Simulation summary

formula & space group & case & functional & remark & result & lab value \\
\hline
orthorhombic WTiO$_{4}$ & Cmmm & +2.4% [100] uniaxial strain & PBE & - & density of states within about 0.2 eV of the Fermi level 0.639 states/eV per atom; energy relative to the unstrained cell 9.045 meV/atom; uniaxial stress, positive in tension 11.05 GPa & - \\
merenskyite (palladium ditelluride) & - & - & PBEsol+SOC & - & density of states within about 0.2 eV of the Fermi level 0.508 states/eV per atom; mean Fermi velocity 5.937 10⁵ m/s & - \\
Mo & Im-3m & +2.4% uniaxial strain along [111] & PBEsol & - & density of states within about 0.2 eV of the Fermi level 0.622 states/eV per atom; mean Fermi velocity 8.022 10⁵ m/s; energy relative to the unstrained cell 7.397 meV/atom; uniaxial stress, positive in tension 5.944 GPa & - \\
tetragonal Fe$_{2}$CoPd$_{5}$ & P4/mmm & (100) in-plane biaxial strain of -0.75% & PBEsol & - & density of states within about 0.2 eV of the Fermi level 0.713 states/eV per atom; spin polarisation near the Fermi level -56.69 %; largest spin moment on one atom 3.097 μB; energy relative to the unstrained cell 1.769 meV/atom; mean in-plane stress, positive in tension -2.760 GPa & - \\
tetragonal BaFe$_{2}$S$_{4}$ & I4/m & -0.5% [001] uniaxial strain & LAK & doubtful: the average over energy may be far from the value at the Fermi level itself, and can even change the other way & density of states within about 0.2 eV of the Fermi level 0.691 states/eV per atom & - \\
orthorhombic hafnium disilicide (HfSi$_{2}$) & Fddd & - & TPSS & - & density of states within about 0.2 eV of the Fermi level 0.296 states/eV per atom & - \\
hexagonal ordered Sn$_{0.25}$Ge$_{0.75}$ & P6$_{3}$mc & - & r2SCAN & - & density of states within about 0.2 eV of the Fermi level 0.032 states/eV per atom & - \\
cubic perovskite SRO & - & - & PBE & - & density of states within about 0.2 eV of the Fermi level 0.466 states/eV per atom; spin polarisation near the Fermi level -0.82 %; largest spin moment on one atom 1.232 μB & SrRuO3 (perovskite, Pnma): ordered moment 1.4 μB (for Ru, neutron diffraction) \\
FeZnTe2 & R3m & - & PBEsol & not the ground state & density of states within about 0.2 eV of the Fermi level 1.343 states/eV per atom; mean Fermi velocity 1.346 10⁵ m/s; spin polarisation near the Fermi level -76.61 %; largest spin moment on one atom 2.923 μB & - \\
orthorhombic FeCo$_{2}$Ni$_{4}$Au & Pmm2 & same cell size and shape as FeCo$_{2}$Ni$_{4}$Cu & PBEsol & - & density of states within about 0.2 eV of the Fermi level 0.950 states/eV per atom; spin polarisation near the Fermi level -64.90 %; largest spin moment on one atom 2.563 μB & - \\
RuIr & P4/mmm & - & r2SCAN & - & density of states within about 0.2 eV of the Fermi level 0.885 states/eV per atom; mean Fermi velocity 7.132 10⁵ m/s & - \\
AgCuNiBi & F-43m & on the lattice of AgCuNiSn & PBE & - & density of states within about 0.2 eV of the Fermi level 0.342 states/eV per atom; mean Fermi velocity 6.526 10⁵ m/s; largest spin moment on one atom 0.000 μB & - \\